Simulation summary

With r²SCAN, we obtain for N on O's site in amorphous In-Zn oxide (In:Zn = 2:1) (at an O site originally bonded to In at 2.09 Å, In at 2.22 Å, In at 2.25 Å, Zn at 2.47 Å) (remark: a learned potential made the glass; not checked against measurements, and a related check on crystals missed; one site in one model; includes a lasting rearrangement of the glass) a ΔE for filling V_O with ½N2 (q = 0 → -1, E_F = E_CBM, negative if favorable) of 0.97 eV and a ΔE for filling V_O with ½N2 (q = +2 → -1, E_F = E_CBM, negative if favorable) of 2.80 eV.
With r²SCAN, we obtain for N on O's site in amorphous InGaZnO4 of low density (5.53 g/cm³) (at an O site originally bonded to Ga at 1.90 Å, In at 2.25 Å, In at 2.25 Å, In at 2.32 Å) (remark: a learned potential made the glass; not checked against measurements, and a related check on crystals missed; one site in one model) a ΔE for filling V_O with ½N2 (q = 0 → -1, E_F = E_CBM, negative if favorable) of 1.82 eV and a ΔE for filling V_O with ½N2 (q = +2 → -1, E_F = E_CBM, negative if favorable) of 1.51 eV.
Calculations on the F-for-O substitution in amorphous Ga-Zn oxide with 2 Ga to every 1 Zn (at an O site originally bonded to Ga at 1.84 Å, Ga at 1.86 Å, Ga at 1.87 Å) with DD-PBE0 (remark: a learned potential made the glass; not checked against measurements; one site in one model) yield a ΔE for filling V_O with ½F2 (q = 0 → +1, E_F = E_CBM, negative if favorable) of -3.30 eV and a ΔE for filling V_O with ½F2 (q = +2 → +1, E_F = E_CBM, negative if favorable) of -6.15 eV.
Calculations on N on O's site in amorphous In-Ga-Zn oxide (In:Ga:Zn = 3:2:1) (at an O site originally bonded to Ga at 1.98 Å, Ga at 2.11 Å, In at 2.12 Å, In at 2.19 Å) with HSE06 (remark: a learned potential made the glass; not checked against measurements, and a related check on crystals missed; one site in one model) yield a ΔE for filling V_O with ½N2 (q = 0 → -1, E_F = E_CBM, negative if favorable) of 0.42 eV and a ΔE for filling V_O with ½N2 (q = +2 → -1, E_F = E_CBM, negative if favorable) of 0.30 eV.
Calculations on fluorine substituting for oxygen in amorphous indium gallium zinc oxide (In:Ga:Zn = 3:1:2) (mean over sites) with HSE06 (relaxed in HSE06) (remark: a learned potential made the glass; not checked against measurements; the sites that gave a value needn't be typical) yield a ΔE for filling V_O with ½F2 (q = 0 → +1, E_F = E_CBM, negative if favorable) of -4.33 eV and a ΔE for filling V_O with ½F2 (q = +2 → +1, E_F = E_CBM, negative if favorable) of -4.30 eV.
Calculations on fluorine substituting for oxygen in amorphous indium gallium zinc oxide (In:Ga:Zn = 3:1:1) (at an O site originally bonded to In at 2.03 Å, In at 2.06 Å, In at 2.09 Å) with HISS (remark: a learned potential made the glass; not checked against measurements; one site in one model) yield a ΔE for filling V_O with ½F2 (q = 0 → +1, E_F = E_CBM, negative if favorable) of -4.65 eV and a ΔE for filling V_O with ½F2 (q = +2 → +1, E_F = E_CBM, negative if favorable) of -5.02 eV.
Calculations on fluorine substituting for oxygen in amorphous indium gallium zinc oxide (In:Ga:Zn = 2:1:2) (at an O site originally bonded to Ga at 1.82 Å, Ga at 1.85 Å, Zn at 1.98 Å) with r²SCAN (remark: a learned potential made the glass; not checked against measurements; one site in one model) yield a ΔE for filling V_O with ½F2 (q = 0 → +1, E_F = E_CBM, negative if favorable) of -4.90 eV and a ΔE for filling V_O with ½F2 (q = +2 → +1, E_F = E_CBM, negative if favorable) of -4.10 eV.
With DD-PBE0, we obtain for fluorine substituting for oxygen in amorphous indium gallium zinc oxide (In:Ga:Zn = 10:1:1) (at an O site originally bonded to In at 2.09 Å, In at 2.15 Å, In at 2.18 Å) (remark: a learned potential made the glass; not checked against measurements; one site in one model) a ΔE for filling V_O with ½F2 (q = 0 → +1, E_F = E_CBM, negative if favorable) of -4.51 eV and a ΔE for filling V_O with ½F2 (q = +2 → +1, E_F = E_CBM, negative if favorable) of -4.70 eV.